DFT results

With MEAM (force field), we obtain for Pd₃Ni₅ [Pm, no. 6] (under biaxial strain of +1.2% in the (001) plane) an atomic volume of 12.8 Å³/atom.

Calculations on CoAl₂ [Cmmm, no. 65] (pressurized to 15 GPa) with r2SCAN yield an atomic volume of 11.5 Å³/atom.

Calculations on Nb₂WMoS₈ [P3m1, no. 156] (under biaxial strain of +3% in the (0001) plane) with PBE+D3(BJ) yield an atomic volume of 18.9 Å³/atom.

With r2SCAN, we obtain for Hf5NbC6 [C2/m] (+2.4% biaxial strain in the (001) plane) an atomic volume of 12.6 Å³/atom.